Computed values

crystal; space group; case; theory; remark; result; experiment
CoAl; R-3m; +1% biaxial strain in the (0001) plane, other dimensions held; PET-OMat-S (machine-learned potential); -; "elastic strain energy 2.330 meV/atom; mean in-plane stress (negative in compression) 2.850 GPa"; -
NiAs-type scandium monotelluride; -; +3% isotropic strain within the (0001) plane; DFT-PBEsol; -; "a-axis length 4.164 Å; c-axis lattice parameter 6.700 Å; theoretical density 5.697 g/cm3; mean nearest-neighbour distance 2.930 Å; minimum first-shell coordination distance d_min of Te 2.930 Å; longest center-to-vertex distance in the Te coordination polyhedron 2.930 Å"; "unstrained ScTe (NiAs type, P63/mmc): a = 4.12, c = 6.748 Å (298 K); unstrained ScTe (hexagonal, P63/mmc): density 5.65 g/cm³ (298 K)"
ordered Sn₀.₅Si₀.₅O₂; Cc, No. 9; -; PBE+D3(BJ); doubtful: it includes the strain energy of another functional's geometry; E_form -2.02 eV per atom; -
Ga₂AlP₃; Cmc2₁, No. 36; +2.4% (100) biaxial strain, out-of-plane dimension fixed; DFT-PBEsol; -; conduction-band effective mass 0.34 mₑ; -
W₂MoO₉; Cmmm, No. 65; at 5 GPa; DFT-PBE; -; "a-axis length 7.385 Å; b lattice parameter 12.76 Å; c-axis lattice parameter 3.800 Å; theoretical density 5.636 g/cm3; mean nearest-neighbour distance 1.900 Å; minimum first-shell coordination distance d_min of W 1.900 Å"; -
scandium monocarbide; Fm-3m, No. 225; in the NbC lattice; PET-MAD-S 1.6 (machine-learned potential); -; "Hill shear modulus 88.88 GPa; E_Hill 235.7 GPa; elastic stiffness constant C11 466.8 GPa; elastic stiffness constant C12 105.5 GPa; elastic stiffness constant C44 52.90 GPa; ν (Hill average) 0.326"; -
CuO; P4/nmm; -; rev-vdW-DF2; -; average DOS within approximately ±0.4 eV of the Fermi level 0.496 states/eV per atom; -
Cd₄HgSe₂Te₃; Imm2, No. 44; -; HSE06+D3(BJ); -; theoretical energy band gap 1.00 eV; -